Calculated properties

orthorhombic Sr₂YMn₂GaO₇ (Ima2) | r2SCAN+U | hole effective mass along the b axis 2.5 m_e | hole effective mass along the c axis 2.8 m_e
monoclinic C₃H₅N₇O₂ (Cc) | r2SCAN+rVV10 | hole eff. mass (2° from a) 3.6 m_e | m* of holes at 2° from the normal to (001) 15 m_e
rhombohedral Ba₃LaRhO₆ (R-3c) | r2SCAN | hole effective mass mh* in the (001) plane 6.9 m_e | hole effective mass along the c axis 3.2 m_e
triclinic C₁₁H₁₅ClN₂O₃S (P-1) | r2SCAN+rVV10 | hole eff. mass (15° from a) 16 m_e
monoclinic K₂PuSnBr₈ (P2/m) | r2SCAN+rVV10 | hole effective mass along the b axis 2.0 m_e | effective mass of holes in a direction inclined at 5° to [101] 4.2 m_e | m*h (∥ [10−1]) 19 m_e
monoclinic RbCoVCl₆ (C2) | r2SCAN+U+rVV10 | hole eff. mass (21° from a) 6.2 m_e | hole effective mass along the b axis 9.3 m_e | effective mass of holes in a direction inclined at 19° to [101] 14 m_e
Na3FeSiO4(CO3) (P21/m) | r2SCAN+U | hole effective mass along the b axis 2.0 m_e | effective mass of holes in the a direction 18 m_e | hole effective mass along the c axis 43 m_e
monoclinic Ag₂CdSiTeS₃ (Cm) | r2SCAN | hole effective mass along the b axis 0.41 m_e | m* of holes at 18° from the normal to (001) 1.5 m_e | hole eff. mass (18° from a) 2.3 m_e